First-principles data

ReV3 (110) surface (#225) by r²SCAN → work function Φ 4.83 eV
CsCl-type CaCd by r2SCAN+rVV10 → volume 27.3 Å³/atom
InPtSr (#62) by r2SCAN+rVV10 → modulus of rigidity (G) 29 GPa, Young's modulus 78 GPa
inverse spinel Mg2O4Sn (#74) by HSE → volume 11.5 Å³/atom